First-principles data

* EuAl4 (space group I4/mmm), (100) surface, 4.3 Å film: PBE avg. NN distance r_NN 2.797 Å, slab thickness between the outermost nuclei 2.512 Å, shortest interatomic distance 2.658 Å
* ordered Al₀.₅Ga₀.₅P₀.₅As₀.₂₅Sb₀.₂₅ (space group Cm), (010) face, film thickness 8.0 Å: PBEsol avg. NN distance r_NN 2.391 Å, slab thickness between the outermost nuclei 7.119 Å, shortest interatomic distance 2.326 Å